NbOsRb$_2$O$_6$ (space group P6$_3$mc); DFT-r2SCAN; density ρ: 6.30 g/cm3; cohesive energy per atom: 5.34 eV atom⁻¹
SbSeI (space group I41md); DFT-r2SCAN; density ρ: 5.11 g/cm3; signed distance to the hull of all other phases (positive above): 37 meV/atom; cohesive energy per atom: 2.43 eV atom⁻¹ [lab value: SbSeI (Pnma): density = 5.88 g/cm³ (298 K, X-ray)]
CrRbCl$_3$ (space group Cmcm); r²SCAN+U+rVV10; density ρ: 3.15 g/cm3; signed distance to the hull of all other phases (positive above): 15 meV/atom
BaCa2Au2As2 (space group Immm), no spin; DFT-PBE; density ρ: 6.84 g/cm3; cohesive energy per atom: 3.47 eV atom⁻¹; DOS(E$_F$): 0.14 per eV per atom
Mn$_5$K$_2$O$_{10}$ (space group C2/m); DFT-r2SCAN; density ρ: 4.43 g/cm3; signed distance to the hull of all other phases (positive above): 5 meV/atom; cohesive energy per atom: 4.80 eV atom⁻¹
AgIrF7 (space group C2/m); DFT-r2SCAN; density ρ: 4.55 g/cm3; signed distance to the hull of all other phases (positive above): 55 meV/atom; cohesive energy per atom: 3.31 eV atom⁻¹
Na2S (space group C2/c); DFT-r2SCAN; density ρ: 1.89 g/cm3; cohesive energy per atom: 2.88 eV atom⁻¹ [lab value: Na2S (Fm-3m): density = 1.86 g/cm³ (298 K), cohesive energy = 2.94 eV per atom (heats of formation)]
NiK$_2$P$_2$ (space group Cmcm); DFT-r2SCAN; density ρ: 2.71 g/cm3; cohesive energy per atom: 3.21 eV atom⁻¹